First-principles data

As₂Sb₂S₃Te₂Se, nanosheet; GGA-PBEsol; mean distance to the nearest neighbour 2.527 Å; height between the outermost atoms 6.672 Å; lattice constant a 3.828 Å; lattice constant b 14.18 Å; mean distance from the As site to its 5 nearest neighbours 2.622 Å
orthorhombic HfTa₄C₅ in Immm, orthorhombic, +0.5% [001] uniaxial strain; MACE-MPA-0 (machine-learned potential); energy relative to the unstrained cell 0.474 meV/atom; uniaxial stress, positive in tension 2.671 GPa
rhombohedral ordered AlTe₀.₅Se₀.₅ in R3m, rhombohedral; PBE+D3(BJ) (remark: without LO-TO splitting); highest zone-center phonon 447 cm⁻¹
W2CrO9 in Cmmm; GGA-PBE; volume 14.6 Å³ per atom
monoclinic Se in C2/m, monoclinic, under an applied pressure of 1 GPa; r²SCAN; lattice constant a 6.865 Å; lattice constant b 3.793 Å; lattice constant c 5.192 Å; density 5.824 g/cm³; mean distance to the nearest neighbour 2.639 Å; shortest distance from Se to another atom 2.615 Å; vs measured: Se (phase not stated) at ambient pressure: density 4.79 g/cm³ (one of several solid forms)
trigonal Na₂Bi₂Fe₂O₇ in P3̄m1, trigonal; PBE+U; magnetic moment 0.00 μB per atom
rhombohedral GeAs₂S₂Te₂ in R3m, rhombohedral; rVV10; density 5.178 g/cm³; mean distance to the nearest neighbour 2.730 Å; lattice constant a 3.980 Å; lattice constant c 38.00 Å; mean distance from the As site to its 6 nearest neighbours 2.899 Å
monoclinic Au₃Ag₅ in Pm, monoclinic, +1% [100] uniaxial strain; SevenNet-l3i5 (machine-learned potential); volume 18.1 Å³ per atom